SOCl₂ adsorption complex on clean Mo(110), coverage 0.89 per nm², reacted: split into S (on Mo), O (on Mo) and 2 × Cl (on Mo), 1 S-O and 2 S-Cl bonds opened by rev-vdW-DF2 → shortest bond from adsorbate S to surface Mo 2.40 Å